Computed values

compound	case	functional	remark	result
α-cristobalite SiO2(101) with 4.9 single silanols per nm²	reaction O-Zr(C5H5)(OH)2* + H2O → O-Zr(OH)3* + CpH (co-reactant's ligand exchange; following O-H* + ZrCp(NMe2)3 → O-Zr(C5H5)(NMe2)2* + HNMe2 and then O-Zr(C5H5)(NMe2)2* + H2O → O-Zr(C5H5)(NMe2)(OH)* + HNMe2 and then O-Zr(C5H5)(NMe2)(OH)* + H2O → O-Zr(C5H5)(OH)2* + HNMe2; the grafted Zr is bonded to one O of the surface), 1.63 nm² cell	RPBE//r²SCAN+rVV10	not checked against measurements	initial-state adsorption energy ΔE_ads (negative if energetically favourable) -0.03 eV; reaction energy after byproduct desorption, relative to the separated reactants -0.03 eV; energy of reaction ΔEr at the most favourable site studied (reactants and products both separated) -0.11 eV; net energy change for adsorption plus surface reaction, starting from separated reactants and excluding product desorption 0.11 eV; energy change on desorption of the product molecule (adsorbed → gas) -0.15 eV
dimerized Ge(100)-(2×1) with one terminal Ge-I bond per dimer atom	etch step (*Ge)2(*GeI)GeI + HCl(g) → (*Ge)2GeICl + *GeHI (HCl breaking the Ge-Ge dimer bond), 1.28 nm² slab model	HSE06-D3(BJ)//r²SCAN+rVV10	not checked against measurements	binding energy of the reactant to the surface (negative if bound) -0.24 eV; energy of reaction (infinitely separated reactants to product) 0.97 eV